Calculated properties

1. trigonal CV2 (P-3m1, #164): GGA-PBEsol formation energy from the elements -0.54 eV atom⁻¹; vs measured: CV2 (phase not stated): formation enthalpy = -146 kJ/mol (298 K)